First-principles data

β-gallia, titanium–lithium defect pair (TiGa–LiGa), charge +1, spin 1, on the Ga site with 4 O at a mean 1.84 Å and the Ga site with 6 O at a mean 2.00 Å, about C1 symmetry, nucleus: O with 3 Ga at 1.85 to 2.01 Å, 2.48 Å from the atom with the most spin by DD-PBE0 on HSE06 geometries -> isotropic hyperfine parameter a for ¹⁷O -18.1 MHz, electron–nuclear dipolar coupling constant T for ¹⁷O (A∥ = A_iso + 2T) -11.8 MHz, C_Q(¹⁷O) 3.37 MHz, spin-up minus spin-down electron count in the atom's Voronoi cell 0.132 electrons
zircon (ZrSiO4), yttrium–phosphorus defect pair (YZr–PSi), charge +1, spin 1/2, about Cs symmetry, nucleus: O with 1 Si at 1.60 Å and 2 Zr at 2.15 to 2.30 Å, 2.67 Å from the atom with the most spin, mean of 2 alike by HSE -> isotropic hyperfine parameter a for ¹⁷O -3.06 MHz, electron–nuclear dipolar coupling constant T for ¹⁷O (A∥ = A_iso + 2T) -9.77 MHz, spin-up minus spin-down electron count in the atom's Voronoi cell 0.054 electrons, atomic s spin population ρ_s (PAW sphere) 0.001 electrons, l = 1 component of the spin population in the atom's PAW sphere 0.049 electrons
alpha-Al2O3 (R-3c), N on O's site next to Zr on Al's site, charge +1, spin 1/2, about C1 symmetry, nucleus: O with 4 Al at 1.87 to 2.00 Å, 2.73 Å from the atom with the most spin by HSE -> isotropic hyperfine parameter a for ¹⁷O -4.42 MHz, electron–nuclear dipolar coupling constant T for ¹⁷O (A∥ = A_iso + 2T) -3.38 MHz, C_Q(¹⁷O) 2.29 MHz, asymmetry parameter of the electric-field-gradient (EFG) tensor 0.43, spin-up minus spin-down electron count in the atom's Voronoi cell 0.018 electrons, atomic s spin population ρ_s (PAW sphere) 0.001 electrons
hafnon (hafnium orthosilicate), hafnium-site cobalt (CoHf), charge 0, spin 5/2, about Cs symmetry, nucleus: O with 1 Si at 1.63 Å, 1 Co at 2.08 Å and 1 Hf at 2.25 Å, 2.08 Å from the atom with the most spin, mean of 2 alike by r2SCAN on HSE06 geometries (remark: in a test radical the isotropic part was over 25% off the all-electron value) -> isotropic hyperfine parameter a for ¹⁷O -19.1 MHz, electron–nuclear dipolar coupling constant T for ¹⁷O (A∥ = A_iso + 2T) -2.94 MHz